[MVS] VFeCoRh (space group Pmmm) (remark: doubtful): electronic DOS in a window of about ±0.2 eV centered on the Fermi energy = 0.748 states/eV per atom, average electron speed at the Fermi level = 3.463 10⁵ m/s, spin polarisation in the vicinity of the Fermi level = -81.53 %, max. atomic spin moment ms = 2.698 μ_B
[HSE] AlSb (aluminum antimonide) (space group P63/mmc): electronic DOS in a window of about ±0.2 eV centered on the Fermi energy = 0.300 states/eV per atom, average electron speed at the Fermi level = 8.433 10⁵ m/s
[optB86b-vdW] Ta7Ir (space group Im-3m): electronic DOS in a window of about ±0.2 eV centered on the Fermi energy = 0.917 states/eV per atom, isotropic shear modulus μ (Hill approximation) = 54.45 GPa, modulus of elasticity (Hill average) = 151.1 GPa, second-order elastic constant C11 = 314.5 GPa, second-order elastic constant C12 = 177.9 GPa, second-order elastic constant C44 = 46.75 GPa
[PBEsol+SOC] Cu3Ag (space group I4/mmm), at the lattice parameters of Cu3In: electronic DOS in a window of about ±0.2 eV centered on the Fermi energy = 0.323 states/eV per atom
[GGA-PBEsol] TaIr3Al2 (space group P4/mmm), under 10 GPa pressure: electronic DOS in a window of about ±0.2 eV centered on the Fermi energy = 0.255 states/eV per atom
[GAM] Ir3AgCu4 (space group Cm), +1% equibiaxial strain in (001): electronic DOS in a window of about ±0.2 eV centered on the Fermi energy = 1.093 states/eV per atom
[GGA-PBEsol] Mn2PbAl (space group P4/mmm): electronic DOS in a window of about ±0.2 eV centered on the Fermi energy = 0.596 states/eV per atom, average electron speed at the Fermi level = 3.684 10⁵ m/s, spin polarisation in the vicinity of the Fermi level = -18.60 %, second-order elastic constant C11 = 166.3 GPa, second-order elastic constant C12 = 45.21 GPa, second-order elastic constant C13 = 58.93 GPa
[LDA] V2Cr2Al5 (space group Immm), (001) in-plane biaxial strain of +2%, no out-of-plane cell relaxation (remark: doubtful): electronic DOS in a window of about ±0.2 eV centered on the Fermi energy = 0.787 states/eV per atom, spin polarisation in the vicinity of the Fermi level = -4.66 %, max. atomic spin moment ms = 1.669 μ_B
[LDA (VWN)] Ta2GaSe2 (space group R-3m): electronic DOS in a window of about ±0.2 eV centered on the Fermi energy = 0.440 states/eV per atom
[HSE12s] Zr4HfSiN2 (space group P-6m2), +1.2% equibiaxial strain in (0001): electronic DOS in a window of about ±0.2 eV centered on the Fermi energy = 0.542 states/eV per atom
[SCAN+rVV10] Mo3Ag (space group Pm-3n): electronic DOS in a window of about ±0.2 eV centered on the Fermi energy = 0.733 states/eV per atom
[r2SCAN+rVV10] ScPd6Pb2 (space group P-62m): electronic DOS in a window of about ±0.2 eV centered on the Fermi energy = 0.270 states/eV per atom